Calculated properties

| crystal | symmetry | case | functional | remark | result |
|---|---|---|---|---|---|
| cubic lanthanum oxide | Ia-3, No. 206 | Ar interstitial defect (Ar(i)), with the pure elements as reservoirs | HSE06 hybrid DFT | a lower state may be missing; not checked against measurements | formation energy with Fermi level in mid gap 3.02 eV; most stable charge with Fermi level in mid gap 0.00 e; formation energy with Fermi level at valence band top (charge 0) 3.02 eV; formation energy with Fermi level at valence band top (charge -1) 7.57 eV |
| ScAl7N8 | Cm, No. 8 | Nb incorporated on the Sc sublattice (Nb(Sc)), an ordered alloy, with the pure elements as reservoirs | HSE06 hybrid DFT | a hybrid suits this metal reservoir poorly; not checked against measurements | formation energy with Fermi level in mid gap 2.33 eV; most stable charge with Fermi level in mid gap 2 e; formation energy with Fermi level at valence band top (charge +2) -3.01 eV; formation energy with Fermi level at valence band top (charge +1) 0.03 eV; formation energy with Fermi level at valence band top (charge 0) 3.83 eV; formation energy with Fermi level at valence band top (charge -1) 8.96 eV |
| Al8SbAs7 | F-43m, No. 216 | I incorporated on the Sb sublattice (I(Sb)), an ordered alloy, with the pure elements as reservoirs | HSE06 hybrid DFT | not checked against measurements | formation energy with Fermi level in mid gap 0.94 eV; most stable charge with Fermi level in mid gap 2 e; formation energy with Fermi level at valence band top (charge +2) -0.72 eV; formation energy with Fermi level at valence band top (charge 0) 2.01 eV |
| rhombohedral Bi2Te3 | R-3m | Ba on Bi's site, with the pure elements as reservoirs | rev-vdW-DF2 with HSE06 band edges | not checked against measurements | formation energy with Fermi level in mid gap -2.35 eV; most stable charge with Fermi level in mid gap -1 e |
| MgZnO2 | Pmc21 | interstitial Mo, an ordered alloy, with the pure elements as reservoirs | r2SCAN with HSE06 band edges | a lower state may be missing; an unsure finite-size correction; not checked against measurements | formation energy with Fermi level in mid gap 3.65 eV; most stable charge with Fermi level in mid gap 2 e |
| Bi3SbTe6 | R-3m | C on Te's site, an ordered alloy, on the 6c site with 3 Bi neighbours at a mean 3.07 Å, with the pure elements as reservoirs | r2SCAN+rVV10 with HSE06 band edges | a lower state may be missing; not checked against measurements | formation energy with Fermi level in mid gap 4.72 eV; most stable charge with Fermi level in mid gap -2 e |
| InAlP2 | P-4m2, No. 115 | Cd incorporated on the Al sublattice (Cd(Al)), with the pure elements as reservoirs | rev-vdW-DF2 with HSE06 band edges | not checked against measurements | formation energy with Fermi level in mid gap 1.33 eV; most stable charge with Fermi level in mid gap -1 e |
| Ge4Se3S | P-1, No. 2 | Sn incorporated on the Se sublattice (Sn(Se)), an ordered alloy, on the 2i site with 3 Ge neighbours at a mean 2.57 Å, with the pure elements as reservoirs | r2SCAN+rVV10 with HSE06 band edges | not checked against measurements | formation energy with Fermi level in mid gap 2.17 eV; most stable charge with Fermi level in mid gap 0.00 e |
| B1 lead selenide | - | P incorporated on the Se sublattice (P(Se)), with the pure elements as reservoirs | rev-vdW-DF2 with HSE06 band edges | not checked against measurements | formation energy with Fermi level in mid gap 1.35 eV; most stable charge with Fermi level in mid gap -1 e |
| BiSbTe3 | P2/m | Er on Bi's site, an ordered alloy, with the pure elements as reservoirs | r2SCAN+rVV10 with HSE06 band edges | an unsure finite-size correction; the guest's 4f shell is frozen; not checked against measurements | formation energy with Fermi level in mid gap -3.19 eV; most stable charge with Fermi level in mid gap 0.00 e |
| stibnite Sb2S3 | Pnma | interstitial Li, with the pure elements as reservoirs | rev-vdW-DF2 with HSE06 band edges | a lower state may be missing; not checked against measurements | formation energy with Fermi level in mid gap -1.71 eV; most stable charge with Fermi level in mid gap 1 e |
| tetragonal perovskite barium titanate | - | C incorporated on the O sublattice (C(O)), on the 2c site with 2 Ti neighbours at a mean 1.99 Å, with the pure elements as reservoirs | HSE06 hybrid DFT | the perfect host is probably unstable at 0 K; an unsure finite-size correction; not checked against measurements | formation energy with Fermi level in mid gap 2.69 eV; most stable charge with Fermi level in mid gap 6 e; formation energy with Fermi level at valence band top (charge +6) -7.35 eV |
| rhombohedral yttrium oxyfluoride | R-3m, No. 166 | Ag incorporated on the Y sublattice (Ag(Y)), with the pure elements as reservoirs | HSE06 hybrid DFT | a hybrid suits this metal reservoir poorly; not checked against measurements | formation energy with Fermi level in mid gap 9.33 eV; most stable charge with Fermi level in mid gap -2 e; formation energy with Fermi level at valence band top (charge +2) 9.26 eV; formation energy with Fermi level at valence band top (charge 0) 11.86 eV; formation energy with Fermi level at valence band top (charge -1) 13.46 eV; formation energy with Fermi level at valence band top (charge -2) 15.97 eV |